Computed values

Calculations on the (010) surface of LiC (Immm) (12.1 Å film) with HSE06@PBE yield an electron affinity of 3.2 eV.
With PBE, we obtain for the (101) surface of Bi2O2Te (I4/mmm) (3.8 Å film) a calculated smallest direct gap of 1.327 eV.
With rSCAN, we obtain for a two-dimensional (2D) nanosheet of Zn3Pb2SiCl18 (remark: doubtful: it includes the strain energy of another functional's geometry) an energy of mixing from ZnPbCl6 and ZnSiCl6 as such sheets of 0.445 meV/atom.
With SevenNet-0 (machine-learned potential), we obtain for Bi3SbSn4O14 (R-3m) a volume of 14 Å³ per atom.